DFT results

Q: What does HSE06 + SOC give for holes in defect chalcopyrite ZnIn2Te4?
A: The Seebeck coefficient (1e+18 cm⁻³ doping, 600 K) is 558 μV/K, the Seebeck coefficient (1e+19 cm⁻³ doping, 600 K) is 363 μV/K, the Seebeck coefficient (1e+20 cm⁻³ doping, 600 K) is 184 μV/K and the Seebeck coefficient (1e+21 cm⁻³ doping, 600 K) is 63 μV/K.

Task: estimate the r2SCAN+rVV10 result for Ba5SeS4 (space group Immm).
Answer: mean force-constant self-term for Ba 72 N/m, mean force-constant self-term for Se 68 N/m and mean force-constant self-term for S 59 N/m

Q: What does r2SCAN+U + SOC give for InTiF5 (space group Immm)?
A: The ni(900 K) is 2.1e+16 cm⁻³.

Task: estimate the r2SCAN meta-GGA result for CaCr2Se4 (space group P2/m).
Answer: root mean square displacement (RMSD) of Ca along the crystallographic a axis at 298 K 0.117 Å, r.m.s. amplitude of vibration of calcium parallel to the b axis at 298 K 0.092 Å, 298 K rms displacement ⟨u_c²⟩^(1/2) of calcium atoms 0.096 Å, root mean square displacement (RMSD) of Cr along the crystallographic a axis at 298 K 0.076 Å, r.m.s. amplitude of vibration of chromium parallel to the b axis at 298 K 0.076 Å and 298 K rms displacement ⟨u_c²⟩^(1/2) of chromium atoms 0.089 Å

Task: estimate the r2SCAN + SOC result for holes in β-BaZn2P2 (remark: The undoped crystal's own electrons and holes change the coefficient by 10 μV/K or more up to 10¹⁸ per cm³ at 300 K, up to 10¹⁹ at 600 K and up to 10²⁰ at 900 K, and the second set's often at heavier doping and lower temperature too. Those values, of which some even have their sign reversed, hang on the gap, and on giving electrons and holes the same relaxation time. r2SCAN usually makes a gap too narrow. HSE06 gives these bands a gap of 0.53 eV).
Answer: Seebeck coefficient (1e+18 cm⁻³ doping, 600 K) -38 μV/K, Seebeck coefficient (1e+19 cm⁻³ doping, 600 K) 120 μV/K, Seebeck coefficient (1e+20 cm⁻³ doping, 600 K) 163 μV/K and Seebeck coefficient (1e+21 cm⁻³ doping, 600 K) 103 μV/K

Task: estimate the r2SCAN+rVV10 result for Ni(ClO4)2 (space group R-3).
Answer: mean force-constant self-term for Ni 187 N/m, mean force-constant self-term for Cl 1298 N/m and mean force-constant self-term for O 355 N/m

Q: What does r2SCAN meta-GGA give for InZr3N2 (space group P63/mmc)?
A: The superconducting Tc for a Coulomb pseudopotential of 0.10 is 8.8 K and the superconducting Tc for a Coulomb pseudopotential of 0.16 is 4.5 K.

Q: What does r2SCAN meta-GGA give for Ca2NbO3N (space group Cmc21) (remark: signs depend on the cell's orientation)?
A: The second-harmonic generation coefficient d33 is -21.4 pm/V, the second-harmonic generation coefficient d31 is -3.93 pm/V and the second-harmonic generation coefficient d32 is 1.99 pm/V.